DFT results

vdW-DF3-opt1 predicts that MgRuGa [Amm2] has a formation energy of -0.23 eV/atom.
M06-SX gives Gd₂MoO₆ [I-42m] (at 16 GPa) a magnetic moment of 1.56 μB/atom.